First-principles data

* NiAs-type MgTe in P63/mmc, Re substituting for Mg, 1 in 18: HSE06+SOC theoretical gap between filled and empty levels 1.178 eV, net spin moment of the cell 0.912 μB, largest spin moment on one atom 0.870 μB, largest orbital moment on one atom, in size 0.679 μB
* vanadium(II) selenide in Cmcm, Mo-for-vanadium substitution, 1 in 16: HSE12 theoretical gap between filled and empty levels 1.829 eV, net spin moment of the cell 1 μB, largest spin moment on one atom 2.597 μB
* laitakarite (Bi₄Se₃) in R3̄m, In-for-Bi substitution (6-fold site), 1 in 16: HSE12s theoretical gap between filled and empty levels 0.000 eV
* ordered Cs₀.₅K₁.₅MgPb in Pm: r2SCAN+rVV10 theoretical gap between filled and empty levels 0.160 eV
* stannite Ag₂CdGeSe₄, Zn-for-Ag substitution, 1 in 8: DFT-r2SCAN theoretical gap between filled and empty levels 0.000 eV
* MgO₃V in Cmcm, Ni-for-vanadium substitution, 16.7% Ni: DFT-HSE06 theoretical gap between filled and empty levels 0.269 eV, net spin moment of the cell 7 μB, largest spin moment on one atom 1.886 μB
* Ba₂BiNSr in P4/mmm, neutral Li at an interstitial site, 30-atom cell: PBEsol+D3(BJ) theoretical gap between filled and empty levels 0.000 eV
* pyrite-type ruthenium diselenide, neutral antisite Ru on the Se sublattice, 24-atom cell: DFT-PBEsol theoretical gap between filled and empty levels 0.000 eV
* double perovskite CoLa₂O₆Pt, neutral La vacancy, 40-atom cell: r2SCAN+rVV10 theoretical gap between filled and empty levels 0.000 eV
* Cr3GaHfSe8 in R3m: DFT-PBEsol theoretical gap between filled and empty levels 0.000 eV
* Mg16O4AsS11 in Cm: PBEsol+D3 theoretical gap between filled and empty levels 0.403 eV
* GeMgO₈P₂ in C2/m, neutral H at an interstitial site, 48-atom cell: DFT-r2SCAN theoretical gap between filled and empty levels 0.000 eV
* AlK₃O₃ in C2/m, Cd-for-Al substitution, 1 in 4: DD-r2SCANH theoretical gap between filled and empty levels 4.032 eV, net spin moment of the cell 1 μB, largest spin moment on one atom 0.529 μB
* As₆Pt₄Sr in C2/c, Sn-for-As substitution (site 2 of 3), 1 in 24: DFT-r2SCAN theoretical gap between filled and empty levels 0.000 eV
* CuGaHg₂S₄ in I4̄, Ag-for-Hg substitution (site 2 of 2), 10% Ag: DFT (LDA) theoretical gap between filled and empty levels 0.000 eV
* H₂LiN, neutral H vacancy in a sheet, 48-atom cell: HSEsol theoretical gap between filled and empty levels 2.453 eV, net spin moment of the cell 1 μB
* Al7P4As3 in Cm, neutral As-on-Al antisite (site 2 of 7), 42-atom cell: vdW-DF2 theoretical gap between filled and empty levels 0.648 eV
* post-titanite CaGe₂O₅, As-for-O substitution (site 1 of 4), 1 in 20: r2SCAN0 theoretical gap between filled and empty levels 2.066 eV, net spin moment of the cell 1 μB, largest spin moment on one atom 0.430 μB
* LaO₆RuSb in P312, Bi-for-Ru substitution, 1 in 6: DFT-PBEsol theoretical gap between filled and empty levels 0.000 eV
* Mg2Cd2S3Se in Cm, neutral Mg interstitial, 32-atom cell: TPSSh theoretical gap between filled and empty levels 1.180 eV
* CrAs2 in Pnn2, neutral H interstitial, 36-atom cell: DFT-r2SCAN (remark: doubtful: the moment doesn't fit the electron count, so bands are partly filled on this k-mesh) theoretical gap between filled and empty levels 0.000 eV
* In₇P₄Sb₃ in P1, neutral antisite Sb on the P sublattice (site 4 of 4), 28-atom cell: MS0 theoretical gap between filled and empty levels 0.080 eV
* monoclinic diarsenic tritelluride, Mo-for-As substitution (6-fold site), 25% Mo: DFT-HSE06 theoretical gap between filled and empty levels 0.000 eV
* In2Ga2AsSb3 in Amm2, neutral Ga vacancy (next to 2 As and 2 Sb), 32-atom cell: DFT (LDA) theoretical gap between filled and empty levels 0.000 eV